Ta₂NbCN₂ (space group P6̄m2) | PET-OMat-S (machine-learned potential) | volume: 11 Å³/atom
Sc₂GaY₂N₅ (space group I4/mmm), uniaxial [100] strain of +0.5% | LAK | volume: 13 Å³/atom
TiW (space group Cmmm), uniaxial [010] strain of -3% | DFT (PBE) | volume: 16 Å³/atom
NiAgCu₂ (space group R3̄m) | DFT (PBEsol) | volume: 13 Å³/atom